Computed values

- TiTaO4 in P2/c, (010) surface, 16.9 Å film: r²SCAN avg. NN distance r_NN 1.928 angstrom, slab thickness between the outermost nuclei 15.70 angstrom, shortest interatomic distance 1.858 angstrom
- rhombohedral Al5PSb4 in R3m, no. 160, (11-20) surface, 8.5 Å film: HSE06 avg. NN distance r_NN 2.559 angstrom, slab thickness between the outermost nuclei 7.200 angstrom, shortest interatomic distance 2.317 angstrom
- monoclinic PtS4V in C2/m, no. 12, sheet, 1 layer: r²SCAN+D3(BJ) avg. NN distance r_NN 2.351 angstrom, geometric thickness (center to center of the outermost atoms) 2.955 angstrom, a-axis lattice constant 3.395 angstrom, b 11.84 angstrom
- tetragonal As2BeGe in I-42d, no. 122, (110) surface, 3.8 Å film: HSE06 avg. NN distance r_NN 2.246 angstrom, slab thickness between the outermost nuclei 2.377 angstrom, shortest interatomic distance 2.188 angstrom